Computed values

K2PdC2 (P-3m1), +2.4% uniaxial strain along [0001] by LDA => energy relative to the unstrained cell 11.02 meV/atom, uniaxial stress, positive in tension 6.415 GPa
CdHgZn$_{2}$Te$_{4}$ (I$\bar{4}$), +2.25% [110] uniaxial strain by PBEsol => energy relative to the unstrained cell 2.368 meV/atom, uniaxial stress, positive in tension 1.122 GPa
rock-salt PbTe, (001) plane strained biaxially by -1% by LDA => energy relative to the unstrained cell 2.990 meV/atom, mean in-plane stress, positive in tension -1.530 GPa
Mg$_{3}$ZnCd$_{2}$S$_{3}$Se$_{3}$ (Cm), [010] axis strained by +3%, remaining dimensions unchanged by PET-MAD-S 1.6 (machine-learned potential) => energy relative to the unstrained cell 5.953 meV/atom, uniaxial stress, positive in tension 2.510 GPa
BaPbTi$_{2}$O$_{6}$ (Pmm2), -1% [001] uniaxial strain by SevenNet-0 (machine-learned potential) (remark: doubtful: it relaxed to a cell whose proportions differ from the given one's by over 8%) => energy relative to the unstrained cell 0.034 meV/atom, uniaxial stress, positive in tension -0.089 GPa
W$_{2}$Mo$_{2}$S$_{3}$Se$_{5}$ (P3m1), (0001) plane strained biaxially by +1.5% by PET-OMat-S+D3(BJ) (machine-learned potential) => energy relative to the unstrained cell 6.230 meV/atom, mean in-plane stress, positive in tension 3.444 GPa
magnetite (Fe$_{3}$O$_{4}$), [001] axis strained by +2%, remaining dimensions unchanged by SevenNet-l3i5 (machine-learned potential) => energy relative to the unstrained cell 2.242 meV/atom, uniaxial stress, positive in tension 3.300 GPa
Ge$_{7}$Si$_{9}$ (Pm), (010) plane strained biaxially by -1.2% by PET-OMat-S (machine-learned potential) => energy relative to the unstrained cell 3.409 meV/atom, mean in-plane stress, positive in tension -2.099 GPa
SnGeS$_{4}$, freestanding sheet, uniaxial ΔL/L$_{0}$ = -2% along the in-plane direction orthogonal to a shortest lattice vector by PBE => energy relative to the unstrained cell 3.722 meV/atom, uniaxial stress, positive in tension -1.542 N/m
NiAs-type CrTe, (0001) plane strained biaxially by -2% by SevenNet-0 (machine-learned potential) => energy relative to the unstrained cell 4.374 meV/atom, mean in-plane stress, positive in tension -1.314 GPa
BaCaTi$_{2}$O$_{6}$ (Amm2), (001) in-plane biaxial strain of -1.5%, no out-of-plane cell relaxation by rigid-ion Morse (force field) (remark: doubtful) => energy relative to the unstrained cell 7.248 meV/atom, mean in-plane stress, positive in tension -6.635 GPa
Zr$_{2}$Fe$_{3}$Ge (P6$_{3}$/mmc), (0001) plane strained biaxially by -1.2% by r²SCAN (remark: doubtful) => energy relative to the unstrained cell 4.741 meV/atom, mean in-plane stress, positive in tension -4.226 GPa
ScInN$_{2}$ (R$\bar{3}$m), (11$\bar{2}$0) in-plane biaxial strain of +3%, no out-of-plane cell relaxation by PBEsol (remark: doubtful) => energy relative to the unstrained cell 29.20 meV/atom
TaRuIrCo (Pmmm), (100) in-plane biaxial strain of -1.5%, no out-of-plane cell relaxation by PET-OMat-S (machine-learned potential) => energy relative to the unstrained cell 11.87 meV/atom, mean in-plane stress, positive in tension -9.372 GPa
Ga$_{4}$SnO$_{8}$ (C2/m), (100) plane strained biaxially by +1.5% by MACE-MPA-0 (machine-learned potential) => energy relative to the unstrained cell 4.583 meV/atom, mean in-plane stress, positive in tension 4.030 GPa
Mg$_{2}$TiSiO$_{6}$ (R3), -1% [1$\bar{1}$00] uniaxial strain by rigid-ion Morse (force field) => energy relative to the unstrained cell 0.805 meV/atom, uniaxial stress, positive in tension -2.651 GPa
epsilon-Ag$_{3}$Sn, (010) in-plane biaxial strain of +4.5%, no out-of-plane cell relaxation by PBE (remark: doubtful) => energy relative to the unstrained cell 41.27 meV/atom
In5Sb4As (R3m), +3% uniaxial strain along [0001] by PET-OMat-S (machine-learned potential) => energy relative to the unstrained cell 6.327 meV/atom, uniaxial stress, positive in tension 1.939 GPa
LiScTe$_{4}$ (P2$_{1}$/c), [010], [001] shear strain component = +2.25% by MACE-MPA-0+D3(BJ) (machine-learned potential) => energy relative to the unstrained cell 0.656 meV/atom, shear stress 0.341 GPa
ABW-type CsAlSiO$_{4}$, [010], [001] shear strain component = +3.6% by MACE-MPA-0 (machine-learned potential) => energy relative to the unstrained cell 3.315 meV/atom, shear stress 1.723 GPa
Ga$_{3}$AlAs$_{4}$ (Pm), [001], [100] shear strain component = +3% by PET-OMat-S+D3(BJ) (machine-learned potential) => energy relative to the unstrained cell 2.134 meV/atom, shear stress 0.991 GPa
WO3 (Pm-3m), +1.2% uniaxial strain along [111] by PBEsol => energy relative to the unstrained cell 1.107 meV/atom, uniaxial stress, positive in tension 2.294 GPa
Pd$_{3}$Ni$_{5}$ (Pm), (001) plane strained biaxially by -2.4% by SevenNet-0 (machine-learned potential) => energy relative to the unstrained cell 8.641 meV/atom, mean in-plane stress, positive in tension -4.772 GPa
LaCoAl$_{4}$ (Pmma), -2.4% [001] uniaxial strain by CHGNet 0.3.0 (machine-learned potential) => energy relative to the unstrained cell 1.138 meV/atom, uniaxial stress, positive in tension -0.751 GPa
AuCl, freestanding sheet, biaxial in-plane strain ε = -0.5% by PBE+D3 => energy relative to the unstrained cell 0.290 meV/atom, mean in-plane stress, positive in tension -0.088 N/m
KBi$_{2}$ (Fd$\bar{3}$m), (001) plane strained biaxially by +2.4% by PET-MAD-S 1.6 (machine-learned potential) => energy relative to the unstrained cell 5.447 meV/atom, mean in-plane stress, positive in tension 0.979 GPa
Ti$_{4}$VCN$_{4}$ (Immm), (001) in-plane biaxial strain of +1.6%, no out-of-plane cell relaxation by MACE-MPA-0 (machine-learned potential) => energy relative to the unstrained cell 9.681 meV/atom, mean in-plane stress, positive in tension 9.911 GPa
Sr$_{2}$HfZrO$_{6}$ (I4/m), (001) in-plane biaxial strain of +1.6%, no out-of-plane cell relaxation by PBEsol => energy relative to the unstrained cell 6.973 meV/atom, mean in-plane stress, positive in tension 5.246 GPa
Cd$_{5}$HgS$_{3}$Se$_{3}$ (Cm), (001) plane strained biaxially by +1% by MACE-MPA-0 (machine-learned potential) => energy relative to the unstrained cell 0.929 meV/atom, mean in-plane stress, positive in tension 0.523 GPa
In$_{5}$P$_{2}$Sb$_{3}$ (R3m), (11$\bar{2}$0) in-plane biaxial strain of -2.25%, no out-of-plane cell relaxation by PET-MAD-S 1.6+D3(BJ) (machine-learned potential) => energy relative to the unstrained cell 12.33 meV/atom, mean in-plane stress, positive in tension -3.019 GPa
Mg$_{2}$Zn$_{5}$O$_{7}$ (Cm), (001) plane strained biaxially by -2.4% by SevenNet-0 (machine-learned potential) => energy relative to the unstrained cell 9.360 meV/atom, mean in-plane stress, positive in tension -5.038 GPa
B1 NaH, (001) plane strained biaxially by +2% by PBE+D3(BJ) => energy relative to the unstrained cell 1.900 meV/atom, mean in-plane stress, positive in tension 1.091 GPa